Simulation summary

Q: What does ωB97X-D3(BJ) give for gaseous Zr(OMe)4(PH3) (name: tetramethoxo(phosphine)zirconium)?
A: The maximum O-Zr-P angle is 170 °.